When BaTiO3 (P4mm) is measured, the refractive index is 2.4 (perovskite).
Task: estimate the DFT-PBEsol result for tetragonal BaTiO3 (space group P4mm).
Answer: optical absorption threshold at 10 per micron 2.723 eV, reflectance (589 nm) 23.43 %, real part of the complex refractive index at 589 nm 2.877, extinction coefficient at 589 nm 0.019, real part of the complex refractive index at 193 nm 2.185 and extinction coefficient at 193 nm 0.730